At the hybrid DFT (HSE06) level, an O vacancy with added H near the interface of amorphous ZrO2 on amorphous Al2O3 (0.9 Å into the amorphous Al2O3 from interface 1) (remark: one site in one model; includes a wider rearrangement of the stack; not checked against measurements) shows a binding energy (positive if bound) relative to interstitial H 4.7 Å into the amorphous Al2O3 (Fermi level at the CBM of amorphous ZrO2) of -0.14 eV.